First-principles data

Crystal & System & Functional & Minimum O-Mo distance [Å] & Bader charge on the oxygen solute [e] & Change in grain boundary normal expansion with respect to the clean boundary [Å] \\
\hline
O impurity at the bcc Mo Σ9 (114)[1$\bar{1}$0] symmetric tilt GB & interstitial occupancy, solute areal density of 2.37×10¹⁴ cm⁻² & r²SCAN & 2.06 & -1.23 & 0.15 \\